Calculated properties

We ran PET-MAD-S 1.6 (machine-learned potential) on Ra₂TlTaO₆ (radium thallium tantalum oxide) [Fm3̄m, no. 225] and found that its K0 is 119 GPa.
We ran DFT (PBEsol) on Mo₃Co₂NiSi₃ (molybdenum cobalt nickel silicide) [P3m1, no. 156] and found that its K0 is 206 GPa.
We ran PET-OMat-S (machine-learned potential) on Fe4Pt4Ni5 [I4/m] and found that its K0 is 191 GPa.
We ran r2SCAN meta-GGA on MgTiOs2 [Cmmm] and found that its K0 is 187 GPa.
We ran PET-MAD-S 1.6 (machine-learned potential) on Sr2Ag6In [P-3m1] and found that its K0 is 54 GPa.
We ran PET-OMAD-S (machine-learned potential) on MgPb₇S₈ (magnesium lead sulfide) [C2/m, no. 12] and found that its K0 is 52 GPa.
We ran EAM (force field) on Au2Ag7 [P-31m] and found that its K0 is 110 GPa.
When SnTiPbBaO₆ [Pmmm, no. 47] is calculated with HSE06 hybrid DFT, the K0 is 178 GPa.
We ran DFT (PBEsol) on MnGaGe (manganese gallium germanide) [I4/mmm, no. 139] and found that its K0 is 132 GPa.
When AuCuIn₄ intermetallic [P4/mmm, no. 123] is calculated with HSE06 hybrid DFT, the K0 is 65 GPa.
We ran MACE-MPA-0 (machine-learned potential) on Zn₂HgO₃ (zinc mercury oxide) [C2/m, no. 12] and found that its K0 is 124 GPa.
When Ga₃Al₃NP₃As₂ [Pm, no. 6] is calculated with PET-MAD-S 1.6 (machine-learned potential), the K0 is 84 GPa.